2H-MoS2 (P63/mmc), N on S's site next to O on S's site, 2H polytype, at the measured lattice, charge -1, atom: Mo with 1 N at 2.02 Å, 1 O at 2.08 Å and 4 S at 2.41 to 2.42 Å, 2.0 Å from the defect; HSE06 ΔSCF on r²SCAN geometries (remark: such values missed their lab check, which had only other elements); binding-energy shift of the Mo 3d photoemission peak from its position in the defect-free material: -0.18 eV
zinc-blende SiGe (F-43m), interstitial B, an ordered alloy, charge +1, C3v symmetry, local vibrational mode: the 3rd highest of 3 found about its light atoms, mostly of atoms other than the defect's B, 2-fold degenerate, in a phonon gap; r2SCAN (remark: its lab check passed, but had no case like this; the structure may be metastable in r2SCAN; further local modes may be missing); harmonic vibrational frequency: 264 cm^-1; harmonic wavenumber for a supercell of 64 lattice sites with single-k-point sampling: 263 cm^-1; harmonic vibrational frequency with the defect's ¹¹B replaced by ¹⁰B: 264 cm^-1
ordered Hf₀.₅Zr₀.₅O₂ (No. 7), H interstitial (Hᵢ), polar orthorhombic phase, Hf and Zr in alternate (001) planes, charge +1, C1 symmetry, local vibrational mode: the highest of 3, mainly a stretch of O-H; RPBE at r²SCAN's lattice; harmonic vibrational frequency: 3474 cm^-1
calcium-doped HfO₂ in the polar Pca2_1 phase, Ca on 6.25% of cation sites with compensating V_O on 3.12% of O sites, stress-free, one quasi-random Hf30Ca2O62 cell, uniform polarization reversal through the tetragonal structure; r²SCAN+rVV10 (remark: this method missed its lab check; the tetragonal structure is distorted; real films switch at far lower fields); intrinsic E_c from the steepest slope of the path (forward): 15.7 MV/cm; E_c,int from the path's maximum slope, backward direction: 10.1 MV/cm
InGaZnO₄ (amorphous, low density, 4.75 g/cm³), In atom (with a share of the trapped electrons; neighbours O at 2.16, 2.19 and 2.23 Å; nearest metal Zn at 2.62 Å; 1.71 Å from the defect) at an O vacancy holding one H (charge -1; as H on metal; the missing O was bonded to 1 In, 1 Ga and 1 Zn; nearest metals In at 1.7 Å, Zn at 1.8 Å, Ga at 2.3 Å, In at 3.7 Å and In at 4.2 Å); HSE06 ΔSCF on r²SCAN geometries (remark: not checked against measurements; a learned potential made the glass; metals trap two of the electrons, and in HSE06 such forms are almost never as stable as charge +1; without the cell's charged background, about 0.2 eV higher per unit of positive charge); indium 3d core-level binding energy minus its mean value in the film without defects: -0.48 eV
S adsorbed on clean Al(110), coverage 8.9 nm⁻², reaction 1/2 S2(g) → S(surface), 0.90 nm² cell; r²SCAN+rVV10 (remark: this method missed its lab check; a rebuilt layer, which a real surface needn't reach); average reaction energy from zero to this coverage: -2.70 eV; mean energy of reaction for raising the coverage from 6.7 per nm² to this value: -2.57 eV
single gas-phase pair of neutral Mg and Pt atoms, lowest electronic state found, relative to the separate atoms; scalar-relativistic LDA (remark: not checked against measurements); interaction energy ΔE_int at 0.6 Å: 756.5 eV; interaction energy ΔE_int at 0.7 Å: 444.8 eV; interaction energy ΔE_int at 0.8 Å: 272.1 eV
ordered Ge₀.₂₅Si₀.₇₅ (No. 115), W interstitial (Wᵢ), an ordered alloy; HSE06; nearest-neighbour distance d_NN of W (neighbour: Si), charge +1: 2.43 Å; nearest-neighbour distance d_NN of W (neighbour: Si), charge 0: 2.42 Å
AlN (P63mc), ordered alloy with Ga on 1 of 8 Al sites, wurtzite structure, neutral Al7GaN8 cell of symmetry P3m1, in tension along [0001], other stresses relaxed; r2SCAN (remark: on a k-mesh that may miss the band edges); calculated HOMO–LUMO gap under 0% tensile strain (zero if the dopant introduces carriers): 4.52 eV; calculated HOMO–LUMO gap under 1% tensile strain (zero if the dopant introduces carriers): 4.52 eV; calculated HOMO–LUMO gap under 2.5% tensile strain (zero if the dopant introduces carriers): 4.38 eV; calculated HOMO–LUMO gap under 5% tensile strain (zero if the dopant introduces carriers): 4.07 eV; calculated HOMO–LUMO gap under 7.5% tensile strain (zero if the dopant introduces carriers): 3.73 eV; calculated HOMO–LUMO gap under 10% tensile strain (zero if the dopant introduces carriers): 3.38 eV
amorphous Ga-Zn-O with Ga:Zn = 1:5, Ga atom (bonded to 4 O at 1.83 to 1.90 Å) (the higher in coupling of 2 such), defect-free, quenched sample 2; LAK on r²SCAN geometries (remark: such values missed their lab check; a learned potential made the glass); ⁷¹Ga quadrupole coupling C_Q (eQV_zz/h): 10.4 MHz
borophosphosilicate glass with three B and two P to 14 Si (modelled as Si28B6P4O75), reaction P-O + HF → P-F + H-O of one molecule with one P-O bond, at one 1.56 Å bond picked as typical, with the attacked P bonded to 4 O, and the leaving O to 1 P and 1 Si at an angle of 151° to the bond; PBE0-D3(BJ) on r²SCAN+rVV10 geometries (remark: barely checked against measurements; the glass is a bond-switching model; other bonds change too; probably about 0.2 eV too low, to judge by coupled cluster on molecules; the highest of 3 saddles; the H passes by way of another atom; a higher saddle may lie on the way); relative TS energy ΔE_TS (w.r.t. the gas-phase reactant and guest-free glass): 1.05 eV; transition-state energy above the molecule's lowest state beside the bond: 1.49 eV
β-Si3N4(0001) with 6.0 NH2 and 6.0 NH per nm², reaction N-H* + Si(nPr)(OMe)3 → N-Si(nPr)(OMe)2* + MeOH (first ligand exchange), 1.50 nm² cell; r²SCAN+rVV10; TS distance between the H and O atoms that become bonded: 1.37 Å; TS distance between the Si and N atoms that become bonded: 1.82 Å; transition-state interatomic distance of the N–H bond broken in the reaction: 1.15 Å; transition-state interatomic distance of the Si–O bond broken in the reaction: 2.33 Å; lower bound on the TS imaginary frequency: 379 cm^-1
aqueous cleavage of the Si-O bond of SiF2-O in the ring SiF2O(SiH2O)4 (a cluster model of SiO2) by HF, 3 further explicit waters, etchant at 1 mol/L, associative path; PBE0-D3(BJ)/SMD//B3LYP-D4 (remark: this method missed its lab check; the change with temperature is unreliable); log10 of the pseudo-first-order Eyring rate constant per bond in s⁻¹ at 80 °C and 1 mol/L etchant: 4.1
amorphous In-Ga-Zn oxide (In:Ga:Zn = 1:3:6), O atom (bonded to 1 Ga and 3 Zn; 2.89 Å from the defect) at an O vacancy holding two H (charge +2; as one H on metal and a hydroxyl; the missing O was bonded to 1 In, 1 Ga and 1 Zn; nearest metals Ga at 2.1 Å, Zn at 2.5 Å, In at 2.7 Å, Zn at 3.3 Å and Ga at 3.5 Å); r2SCAN (remark: such values missed their lab check; a learned potential made the glass); NQCC C_Q for ¹⁷O: -1.40 MHz; EFG tensor asymmetry: 0.43
gallium arsenide (No. 216), As vacancy at the As core of the 30° Shockley partial, Burgers vector 1/6⟨112⟩, line along ⟨110⟩, glide plane (111), core structure: glide set, with its core atoms paired along the line, one defect per 16.0 Å of line; HSE06 on r²SCAN geometries (remark: not checked against measurements; includes the potential of a charged line, which depends on the cell); core-site defect level (+1/-1) above bulk E_v: 0.38 eV
antipolar Pbca ZrO₂ with a cation-site Sc fraction of 6.25% and O-site vacancy fractions of 1.56% compensating plus 1.56% uncompensated, stress-free, one quasi-random Zr30Sc2O62 cell; r2SCAN (remark: not checked against measurements); pseudocubic lattice parameter, shortest axis: 5.045 Å; intermediate pseudocubic lattice constant: 5.101 Å; longest edge of the pseudocubic cell: 5.256 Å
Zr(NMe2)4 adsorbed on bare rutile SnO2(110), coverage 0.78 per nm², intact; r²SCAN+rVV10 (remark: not checked against measurements; the gap nearly closes, so it's sensitive to the cell and method; depends on the slab's thickness); energy of adsorption, negative when adsorption is favorable: -4.38 eV
P42/nmc tetragonal Hf₀.₅Zr₀.₅O₂, Lu on 6.25% of cation sites, compensating O vacancies on 1.56% of O sites, clamped to the polar phase's (111) plane at 0% biaxial strain, in its own lowest orientation, one quasi-random Hf15Zr15Lu2O63 cell; r²SCAN+rVV10; density: 8.406 g/cm^3; effective phonon frequency of the polar modes: 203 cm^-1
amorphous indium gallium zinc oxide with an atomic ratio of In:Ga:Zn = 5:1:3, O atom (bonded to 3 In and 1 Zn at 1.99 to 2.28 Å) (the lower in coupling of 2 such), defect-free, quenched sample 3; HSE06 on r²SCAN geometries (remark: such values missed their lab check; a learned potential made the glass); NQCC C_Q for ¹⁷O: -2.80 MHz
electron-attachment-induced fragmentation of vapor-phase SiClI₃ into SiI₃⁻ and neutral Cl; PBE0-D3(BJ)//ωB97X-D3(BJ) (remark: not checked against measurements); thermochemical threshold E_th(0 K): 1.06 eV
single gas-phase pair of neutral Be and Sc atoms, lowest electronic state found, the interaction energy over the bare nuclei's repulsion; scalar-relativistic r²SCAN (remark: not checked against measurements); screening function χ at an internuclear separation of 0.7 Å: 0.0552; screening function χ at an internuclear separation of 0.8 Å: 0.0394; screening function χ at an internuclear separation of 0.9 Å: 0.0275; screening function χ at an internuclear separation of 1 Å: 0.0191; screening function χ at an internuclear separation of 1.1 Å: 0.0135; screening function χ at an internuclear separation of 1.2 Å: 0.00983
gas-phase reaction Al(CH2CHCH2)(C2H5)2 → Al(CH2CHCH2)(C2H5) + C2H5; RPBE//PBE0-D3(BJ) (remark: not checked against measurements); enthalpy change for the reaction at 298 K: 250.3 kJ mol⁻¹
amorphous Ga2O3, O atom (neighbours Ga at 1.82 Å (which has 4 O), Ga at 1.91 Å (5 O), Ga at 1.93 Å (5 O); 2.64 Å from the defect) at an O vacancy (charge +2; the missing O was bonded to 3 Ga; nearest metals Ga at 2.6 Å, Ga at 2.8 Å, Ga at 2.8 Å, Ga at 3.0 Å and Ga at 3.2 Å); LAK with a full core hole on r²SCAN geometries (remark: such values missed their lab check; a learned potential made the glass); O K-edge absorption onset shift relative to the same atom without the defect: -0.39 eV; change in oxygen K-edge X-ray absorption centroid energy from that of the same atom without the defect: -0.35 eV
Si–N bond cleavage by aqueous HF₂⁻ in the silicon nitride cluster model Si(NH₂)₂F-NHSiH₃, 3 further explicit waters, etchant at 1 mol/L, associative path; ωB97M-V/SMD//B3LYP-D4 (remark: this method missed its lab check; the change with temperature is unreliable; probably overstates the barrier, as another protonated group would leave first; another path, with a much lower barrier, may be taken instead; ωB97M-V's Si-N barriers are far below those from measured etch rates); largest free energy barrier at 80 °C measured from the reactants or any preceding minimum: 54.5 kJ mol⁻¹; log10 of the pseudo-first-order Eyring rate constant per bond in s⁻¹ at 80 °C and 1 mol/L etchant: 4.8